SCAN+rVV10 predicts that VClBr3 (Pmn21) (at 4 GPa) has a net moment of 0.20 μB per atom. LDA gives SmBi2O4Cl (No. 123) a net moment of 0.62 μB per atom. LDA gives MnNiO2 (No. 65) a net moment of 1.07 μB per atom. LDA predicts that MoIr2CuAl4 (No. 99) has a net moment of 0.00 μB per atom. HSE06 gives VNiC (No. 189) a net moment of 0.33 μB per atom. LAK predicts that Ti2Ta4CN5 (No. 156) has a net moment of 0.16 μB per atom. LDA gives MnGa2Se4 (No. 121) a net moment of 0.00 μB per atom. PBEsol+SOC predicts that PtPdNi4 (No. 216) has a net moment of 0.49 μB per atom. PBEsol predicts that LiSrCuCl6 (No. 149) has a net moment of 0.22 μB per atom. rSCAN predicts that Ni2AuAg (No. 225) has a net moment of 0.17 μB per atom. r2SCAN predicts that Fe2Co (No. 164) has a net moment of 2.41 μB per atom. LDA gives Co4Ti3Fe (No. 229) (lattice parameters set to Co4Mn3Fe values) a net moment of 0.42 μB per atom.